Computed values

Formula & Space group & Functional & Unscreened plasma energy of free electrons [eV] & Least unscreened plasma energy over polarisations [eV] & Lowest plasmon [eV] & Plasmonic quality −ε1/ε2 at 633 nm & Sunlight absorbed by an opaque piece [%] & Daylight through a 10 nm film [%] \\
\hline
LaCo4Ga & P-6m2 & r2SCAN meta-GGA & 3.93 & 3.37 & 13.77 & 0.28 & 37 & 26 \\
BaRh3Cu2 & P6/mmm & r2SCAN meta-GGA & 3.52 & 2.97 & 10.28 & 0.57 & 35 & 24 \\